DFT results

We ran DFT-PBE on WMoO6 in Pmma (+1% biaxial strain in the (100) plane) and found that its strain energy per atom is 2.620 meV per atom and its mean in-plane stress (negative in compression) is 3.207 GPa. We ran DFT (r2SCAN) on PbSi5C3Ge3 in P3m1 and found that its theoretical E_g is 0.0 eV.